{"compound": "Cu3Co4Ge2", "space_group": "P-3m1", "method": "r2SCAN+rVV10", "cell volume per atom [A^3/atom]": 11.3}